Calculated properties

Hf4GeC2P (P-6m2), B substituting for C, 1 in 8; r²SCAN+SOC (remark: doubtful: it includes the strain energy of another functional's geometry); substitution energy E_sub: 0.86 eV
Al1 C2 Mo1 Nb2 (P3m1, #156), neutral Mo antisite on the Al site (next to 6 Al, 3 Mo and 3 Nb), relative to the pure elements, supercell of 48 atoms; hybrid DFT (HSE06) (remark: doubtful: it includes the strain energy of another functional's geometry); formation enthalpy: 1.41 eV
Cr1 Cs1 H6 Mg1 Rb1 (P3m1, #156); DFT (PBEsol); magnetic moment per atom: 0.20 μ_B/atom
Y3As2Bi (P-3m1), (10-10) surface, 7.2 Å film; r²SCAN+SOC; E_vac − E_VBM: 4.00 eV
Pd9Cu2Zn (P4/mmm); r²SCAN+SOC; DOS within ~0.4 eV of E_F: 0.861 states/eV per atom
Cd4 S1 Se2 Te1 (Amm2, #38); DFT (r2SCAN); lattice parameter along the a axis: 4.366 Å; lattice parameter b: 8.745 Å; length of lattice vector c: 12.35 Å
Ca1 Fe2 La1 O6 (R32, #155), neutral vacant Fe site, relative to the pure elements, supercell of 40 atoms; BEEF-vdW (remark: doubtful: it includes the strain energy of another functional's geometry); formation enthalpy: 2.95 eV
S3 Se1 Zr2 (Pmn2_1, #31), isolated sheet, 4L; DFT-LDA; calculated energy gap: 0.54 eV
stannite-type Cu2CdGeTe4, Cr incorporated on the Cu sublattice, 1 of 8 replaced; DFT (PBEsol); substitution energy E_sub: 1.16 eV
Bi2Se2Te (R3m); r²SCAN+D3(BJ); conduction-band effective mass: 0.16 m₀
Zr2ZnGa3 (R-3m), neutral O interstitial, 24-atom cell; DFT (PBEsol); DOS within ~0.4 eV of E_F: 0.429 states/eV per atom
Ag1 Co1 Cu5 (P1, #1); DFT (r2SCAN); DOS within ~0.4 eV of E_F: 0.355 states/eV per atom; maximum site-projected spin moment: 1.953 μ_B
Ba1 Ca1 Pt1 (P4/nmm, #129), (100) facet, thickness t = 7.1 Å; HSE03; work function φ: 2.59 eV
zirconium disilicide (ZrSi2) (C2/c, #15), Sr incorporated on the Zr sublattice, 1 of 10 replaced; DFT (r2SCAN); lattice parameter along the a axis: 3.721 Å; lattice parameter b: 15.19 Å; length of lattice vector c: 3.677 Å; ⟨d_NN⟩ (dopant site, 10-fold coordination): 2.937 Å; ΔV_atom/V_atom: 3.403 %
Co3 Cu1 Nb1 Ta1 (Amm2, #38), Mo incorporated on the Ta sublattice, 1 of 6 replaced; DFT (PBEsol); DOS within ~0.4 eV of E_F: 1.329 states/eV per atom
C5 Hf1 Ti4 (C2/m, #12), neutral vacant Ti site (site 2 of 2), supercell size: 30 atoms; DFT-LDA; DOS within ~0.4 eV of E_F: 0.282 states/eV per atom
N4 Nb1 O2 Ta1 Y2 (Pm, #6); hybrid DFT (HSE06); polycrystalline shear wave velocity: 3.243 km s⁻¹; Θ_D (elastic): 460.8 K
Ga1 I4 Na3 (I4/mmm, #139), (100) facet, thickness t = 6.4 Å; DFT (r2SCAN); CBM depth below vacuum: 2.07 eV
O7 Ru1 Y3 (C222_1, #20), Lu incorporated on the Y sublattice (6-fold site), 1 of 12 replaced; DFT (PBEsol) (remark: not the ground state); calculated energy gap between occupied and unoccupied states: 0.072 eV
Cl1 Sb1 Se1 (R-3m, #166), isolated sheet, 1L; r²SCAN+D3(BJ); energy of cleavage: 0.24 J m-2
Fr1 Sn1 Te3 (P-1, #2), (001) facet, thickness t = 7.1 Å; MS0 (remark: doubtful: it includes the strain energy of another functional's geometry); specific surface energy: 0.22 J m-2
YbCeSe3 (Cmcm), (100) surface, 6.0 Å film; BEEF-vdW (remark: 4f levels left out); E_vac − E_VBM: 5.56 eV
Rb2PdO2 (Cmc21), K substituting for Rb (4-fold site), 1 in 12; GW (G₀W₀@HSE06); calculated largest energy gap near the Fermi level: 3.881 eV; calculated energy gap between occupied and unoccupied states: 3.881 eV
Sc2TiO5 (Cmcm), (001) surface, 15.0 Å film; vdW-DF3-opt1; E_vac − E_VBM: 7.40 eV